According to LDA, a Pb-on-Al substitution (4-fold site) in TiAl4O8 (space group C2/m) (on 1 of 12 sublattice sites) has a cell spin magnetic moment of 1 μB and a largest atomic spin magnetic moment of 0.445 μB.
According to mBEEF, an As-on-Se substitution (3-fold site) in BaSiSe3 (space group C2/m) (8.33% As doping) has a cell spin magnetic moment of 1 μB and a largest atomic spin magnetic moment of 0.318 μB.
At the r2SCAN level, a Co-on-Hf substitution in HfO2 (space group P4_2/nmc) (6.25% Co doping) shows a cell spin magnetic moment of 5 μB and a largest atomic spin magnetic moment of 3.150 μB.
According to PBEsol, a Ru-on-Ge substitution in In2Ge2O7 (space group Fd-3m) (on 1 of 8 sublattice sites) has a cell spin magnetic moment of 2 μB.
According to LDA, As substituting for S in CsLiFeS2 (space group Cmme) (1 in 12) (remark: doubtful: the moment doesn't fit the electron count, so bands are partly filled on this k-mesh) has a cell spin magnetic moment of 22.67 μB and a largest atomic spin magnetic moment of 3.214 μB.
At the PBEsol level, an Ir-on-Ga substitution in zincblende GaAs (space group F-43m) (on 1 of 16 sublattice sites) (remark: doubtful: the moment doesn't fit the electron count, so bands are partly filled on this k-mesh) shows a cell spin magnetic moment of 0.666 μB and a largest atomic spin magnetic moment of 0.211 μB.
At the TPSS level, neutral antisite As on the Ga sublattice (site 2 of 3) in Ga3In3P5As (space group Pm) (24 atoms/cell) shows a cell spin magnetic moment of 0.001 μB and a largest atomic spin magnetic moment of 0.000 μB.
According to r2SCAN, N substituting for O in CdCoC2O6 (space group R-3) (1 in 24) has a cell spin magnetic moment of 13 μB and a largest atomic spin magnetic moment of 2.800 μB.
According to LDA, a Co-on-Zn substitution (site 2 of 3) in Zn2SiO4-V (space group Imma) (on 1 of 8 sublattice sites) has a cell spin magnetic moment of 3 μB and a largest atomic spin magnetic moment of 2.497 μB.
According to r2SCAN, the neutral Ga vacancy (site 3 of 6) in Ga6InAs6Sb (space group Cm) (42 atoms/cell) (remark: doubtful) has a cell spin magnetic moment of 0.250 μB and a largest atomic spin magnetic moment of 0.051 μB.
At the PBEsol level, Si substituting for N (site 2 of 3) in Zn3MoN4 (space group Pmn21) (1 in 16) shows a cell spin magnetic moment of 1 μB and a largest atomic spin magnetic moment of 0.204 μB.
At the PBEsol level, N substituting for O in CsRbSn2O3 (space group R-3m) (1 in 12) (remark: doubtful) shows a cell spin magnetic moment of 0.481 μB and a largest atomic spin magnetic moment of 0.172 μB.
At the PBEsol level, W substituting for Co in TiCo (space group Pm-3m) (1 in 16) (remark: doubtful) shows a cell spin magnetic moment of 9.686 μB.
At the PBEsol level, Hf substituting for Co in hcp Co (space group P63/mmc) (1 in 36) (remark: doubtful) shows a cell spin magnetic moment of 53.31 μB.
According to PBEsol, the neutral Ni vacancy (site 1 of 4) in Ni7Pd3 (space group C2/m) (30 atoms/cell) (remark: doubtful: the k-mesh, or the interpolation on it, may be too coarse) has a cell spin magnetic moment of 16.9 μB.
According to r2SCAN, an As-on-S substitution in Hg3SSeTe (space group Imm2) (on 1 of 5 sublattice sites) (remark: doubtful) has a cell spin magnetic moment of 0.500 μB and a largest atomic spin magnetic moment of 0.099 μB.